Simulation summary

When the recoil ejection of Cu from the surface of pristine Cu(100) (kick 50° from the outward normal at a random open azimuth to the Cu atom, which has 8 Cu-Cu bonds to the surface and is outermost, 1.01 nm² cell at 0 K) is calculated with RPBE on r²SCAN geometries (remark: the same calculation in r2SCAN missed its lab check on differences between elements' cohesive energies), the unrelaxed binding energy of Cu (cost of removal as a neutral atom, all atoms fixed) is 3.43 eV.
We ran r²SCAN+rVV10 on r²SCAN geometries on the recoil ejection of Si from the surface of α-cristobalite SiO2(101) with 4.9 single silanols per nm², then modified (OH replaced by Cl: 1.2 per nm²) (kick along the outward normal to the Si atom, which has 4 Si-O bonds to the surface and lies 2.77 Å below the highest atom, 1.63 nm² cell at 0 K) (remark: not checked against measurements) and found that its unrelaxed binding energy of Si (cost of removal as a neutral atom, all atoms fixed) is 21.70 eV.
When the recoil ejection of GaBr from the surface of restructured form of amorphous InGaZnO4 with OH, subsequently with OH swapped for Br at 5.2/nm² (kick along the outward normal to the group GaBr as a whole with ligands that it shared with its neighbours, which has 4 Ga-O and 1 Br-In bonds to the surface and whose Ga lies 2.33 Å below the highest atom, 1.16 nm² cell at 0 K) is calculated with RPBE on r²SCAN geometries (remark: not checked against measurements; a learned potential made the glass), the unrelaxed removal energy of neutral GaBr (all atoms fixed) is 7.19 eV.
We ran PBEsol on r²SCAN geometries on the recoil ejection of Hf from the surface of amorphous HfO2 surface with 6.7 nm⁻² OH, modified by OH→Br replacement at 3.3 nm⁻² (kick along the outward normal to the Hf atom, which has 5 Hf-O and 2 Hf-Br bonds to the surface and lies 3.55 Å below the highest atom, 1.19 nm² cell at 0 K) (remark: not checked against measurements; a learned potential made the glass) and found that its unrelaxed binding energy of Hf (cost of removal as a neutral atom, all atoms fixed) is 23.39 eV.
We ran HSE06 on r²SCAN geometries on the recoil ejection of SH from the surface of monolayer of MoS2, then modified (added H: 1.4 per nm²) (kick along the outward normal to the group SH as a whole, which has 3 S-Mo bonds to the surface and whose S lies 1.06 Å below the highest atom, 1.40 nm² cell at 0 K) (remark: not checked against measurements) and found that its unrelaxed removal energy of neutral SH (all atoms fixed) is 2.97 eV.
We ran HSE06 on r²SCAN geometries on the recoil ejection of GeBr from the surface of initially bare Ge(100), with buckled dimers (p(2×2)), then modified (added Br: 1.6 per nm²) (kick along the outward normal to the group GeBr as a whole, which has 3 Ge-Ge bonds to the surface and whose Ge lies 2.18 Å below the highest atom, 1.28 nm² cell at 0 K) (remark: the same calculation in r2SCAN missed its lab check on differences between elements' cohesive energies) and found that its unrelaxed removal energy of neutral GeBr (all atoms fixed) is 4.77 eV.
We ran r²SCAN on the recoil ejection of H from the surface of initially clean Si(100)-p(2×2) (asymmetric dimers) with 3.4 HF/nm² added (kick along the outward normal to the H atom, which has 1 H-Si bond to the surface and lies 0.08 Å below the highest atom, 1.18 nm² cell at 0 K) (remark: this method missed its lab check on differences between elements' cohesive energies) and found that its unrelaxed binding energy of H (cost of removal as a neutral atom, all atoms fixed) is 3.49 eV.
We ran r²SCAN on the recoil ejection of OH from the surface of hydroxylated anatase TiO2(001), with 4.7 terminal OH per nm² (kick along the outward normal to the group OH as a whole, which has 1 O-Ti bond to the surface and whose O lies 0.75 Å below the highest atom, 1.28 nm² cell at 0 K) (remark: not checked against measurements) and found that its unrelaxed removal energy of neutral OH (all atoms fixed) is 5.19 eV.